Compound; Space group; System; Method; Remark; Volume [Å³ per atom]
orthorhombic Ge3Si3C2; Pmm2; at 3 GPa; SevenNet-0 (machine-learned potential); doubtful: it relaxed to a cell whose proportions differ from the given one's by over 8%; 15